Within r2SCAN+U, FeInMoO6 (space group P21) is found to have an E(lowest collinear) − E(spin spiral) of 2.4 meV per magnetic atom, a spin rotation per unit length along the spiral propagation direction of 211 ° per nm, a spin-spiral wavelength λ of 17 Å and a deviation from collinearity of the nearest mutually rotated spins in the spin spiral of 82 degrees.
Cu3PdO4 (space group Fmmm) was studied in r2SCAN+U, where its E(lowest collinear) − E(spin spiral) equals 0.0 meV per magnetic atom, its spin rotation per unit length along the spiral propagation direction equals 0 ° per nm, its deviation from collinearity of the nearest mutually rotated spins in the spin spiral equals 0.00 degrees and its fractional lowering of the spin-twist energy by competing exchange equals 150 %.